Q: What does LAK ΔSCF on r2SCAN geometries give for an added O atom (bonded to 6 Ti at 2.17 to 2.21 Å; 4.3 Å into the electrode from the electrode's outer plane) at O on N's site (4.3 Å into the electrode from the electrode's outer plane) in a stack of amorphous Al2O3 between TiN(001) electrodes with 5.2 more O per nm² (remark: atoms' shifts narrowly missed their lab check; one small model of the interface; the stack has a lower, rebuilt form)?
A: The O 1s CEBE (zero at EF, scale calibrated to one measured line) is 531.57 eV.

Task: estimate the r²SCAN result for an O atom (bonded to 1 In and 2 Zn; 2.97 Å from the defect) at interstitial H (charge -1; as H on metal; nearest metals Zn at 1.6 Å, Zn at 1.7 Å, Zn at 2.8 Å, Zn at 3.1 Å and Zn at 3.2 Å) in amorphous InZnO_x (In/Zn = 1/3) (remark: not checked against measurements; a learned potential made the glass; usually not the lowest form at this charge; includes a lasting rearrangement of the glass; without the cell's charged background, about 0.2 eV higher per unit of positive charge; with the core hole its sign may differ).
Answer: initial-state ΔBE(O 1s) vs. the O mean in the defect-free film 0.13 eV and O 1s binding energy shift without final-state effects, relative to the same atom in the absence of the defect 0.37 eV

Task: estimate the BEEF-vdW on rev-vdW-DF2 geometries result for an ordered monolayer of the thiol C7H8S (R-SH → RS* + ½ H2, R = benzyl) on pristine (111) facet of Ag (coverage 4.63 molecules nm⁻², 2 per surface cell) (remark: this kind of calculation missed its lab check; without the metal adatoms that real thiolates bind; such changes were mostly too negative).
Answer: work function shift ΔΦ on coating -0.48 eV

Q: What does rev-vdW-DF2 give for BH3 adsorbed on Ir(211) precovered with 12.8 F per nm² (1.09 nm² cell) (remark: the layer rearranges into a higher form than its reference, and a lower one may exist)?
A: The q_Bader(ads) is 0.20 e, the work function shift upon adsorption is 0.11 eV and the highest harmonic vibrational frequency of the adsorbate is 1953 cm^-1.

Task: estimate the ωB97M-V//ωB97X-D3(BJ) result for the gas-phase ion-pair formation e⁻ + Y(vinyl)3 → Y(vinyl)2⁺ + C2H3⁻ + e⁻ (remark: not checked against measurements).
Answer: thermochemical threshold at 0 K 8.15 eV

Task: estimate the LAK on r2SCAN geometries result for an O atom (bonded to 1 In and 3 Ga at 1.95 to 2.30 Å) in amorphous InGaZnO_x (In/Ga/Zn molar ratio 1/4/1) (quenched structure 5, no defects) (remark: such values missed their lab check; a learned potential made the glass).
Answer: nuclear quadrupole coupling constant C_Q of ¹⁷O 1.98 MHz

Task: estimate the r²SCAN result for MgAl2O4 (space group Fd-3m) (spinel structure, in shear on (111) along [-1-12], other stresses relaxed).
Answer: relative change in shear-plane spacing at 21% shear strain 1.5 %

Q: What does harmonic transition-state theory on RPBE//rev-vdW-DF2 give for bond scission in adsorbed CH₃CH yielding CH₃C* + H* on the Si/Ti-terminated (131) plane of the C54 polymorph of TiSi₂ (Miller indices for a < b < c)?
A: The log10 of the rate constant of the forward reaction in s⁻¹ at 200 °C is 5.3, the log10 of the rate constant of the forward reaction in s⁻¹ at 300 °C is 6.7, the log10 of the rate constant of the forward reaction in s⁻¹ at 400 °C is 7.7 and the 300 °C reverse rate constant per site at unit coverages, log10(k/s⁻¹) is 8.7.

Task: estimate the r2SCAN+rVV10//rev-vdW-DF2 result for the reaction Ru(C2H5)Cp(CO)2* → Ru(cyclo[CCHCHCHCH])(C2H5)(CO)2* + H* on Ru(10-15) precovered with 11.8 H per nm² (surface cell area 1.69 nm²) (remark: the same calculation in rev-vdW-DF2 missed its lab check on clean surfaces' barriers; only an estimate, as no saddle converged; it binds differently on the clean surface).
Answer: change in transition-state energy from the clean surface, with both energies relative to the gas 1.66 eV

Q: What does r2SCAN+rVV10 on rev-vdW-DF2 geometries give for an ordered monolayer of the thiol C6HF5S (R-SH → RS* + ½ H2, R = pentafluorophenyl) on unmodified TiN (100) surface (coverage 3.2 molecules nm⁻², 2 per surface cell) (remark: not checked against measurements)?
A: The grafting energy per molecule from the vapour onto the ungrafted surface (favourable when negative) is -1.93 eV and the work function of the bare surface is 2.79 eV.

Q: What does RPBE on rescaled r2SCAN geometries give for an excess chlorine atom in a-Ta₅₀Si₂₀N₃₀ (averaged over supercells, no ZPE correction) (remark: not checked against measurements; a lower path may have been missed; the chain of hops may not join up in DFT; for H in metallic glasses such barriers are mostly above the measured ones; a learned potential made the glass)?
A: The activation energy of permeability (per atom, from Cl₂ gas) is 4.10 eV.

Q: What does r²SCAN give for a P–Cd defect pair (P_In–Cd_In) in zinc blende InP (charge +1, Cs symmetry, local vibrational mode: the 6th highest of 9 found about its light atoms, mostly of atoms other than the defect's P, in a phonon gap) (remark: further local modes may be missing)?
A: The modal kinetic energy fraction (one P at 2.23 Å from the defect P) is 0.53, the fraction of the mode's kinetic energy on one P atom 2.27 Å from the defect P (largest among 3 such atoms) is 0.18, the proportion of the mode's vibrational kinetic energy localised on one P neighbour 2.27 Å from the P of the defect (2nd highest of 3 such neighbours) is 0.10 and the fraction of the mode's kinetic energy on one P atom 2.27 Å from the defect P (3rd largest among 3 such atoms) is 0.09.

Task: estimate the B3LYP-D4/C-PCM result for the second transition state of HF₂⁻-induced Si-Si bond cleavage in the Si cluster model Si(OH)₃-Si(SiH₃)₃ in aqueous solution (3 further explicit waters, etchant at 1 mol/L, associative path; at this point: Si-Si breaks).
Answer: distance between the central Si and the leaving Si 3.102 Å and imaginary frequency (absolute value) 46 cm^-1

Q: What does r2SCAN+rVV10 give for the reaction O-Zr(NEtMe)3* + NH2 → O-Zr(NEtMe)2(NMeCHMe)* + NH3 (hydrogen abstraction by a radical; following O-H* + Zr(NEtMe)4 → O-Zr(NEtMe)3* + HNEtMe; the grafted Zr is bonded to one O and one OH of the surface) on α-cristobalite SiO₂(101) with a single-silanol density of 4.9 nm⁻² (1.63 nm² supercell) (remark: not checked against measurements)?
A: The final-state energy with the by-product desorbed, referenced to the isolated reactants is -0.78 eV, the E_rxn at the preferred site among those considered (non-interacting reactants to non-interacting products) is -0.95 eV, the net energy change for adsorption plus surface reaction, starting from separated reactants and excluding product desorption is -1.00 eV and the energy required to desorb the gaseous product is 0.22 eV.

Task: estimate the HSE06 on r2SCAN geometries result for an O atom (bonded to 4 In; 2.74 Å from the defect) at an O vacancy holding two H (charge +2; as one H on metal and a hydroxyl; the missing O was bonded to 2 In and 1 Zn; nearest metals Zn at 1.8 Å, In at 2.2 Å, In at 2.5 Å, In at 3.4 Å and In at 3.4 Å) in amorphous InZnO_x (In/Zn = 5/1) (remark: such values missed their lab check; a learned potential made the glass).
Answer: nuclear quadrupole coupling constant C_Q of ¹⁷O 3.66 MHz

Task: estimate the r2SCAN+rVV10 result for polar orthorhombic (Pca21) Hf₀.₅Zr₀.₅O₂ with Sc on 12.5% of the cation sites and Mo on 6.25% of the cation sites (σ = 0, one Hf₁₃Zr₁₃Sc₄Mo₂O₆₄ SQS supercell, coherent polarization reversal with polar/spacer layer exchange) (remark: another path to the same state is lower).
Answer: volume per cation site (TS) 35.46 Å³ and calculated band-gap energy (at the transition state) 2.4 eV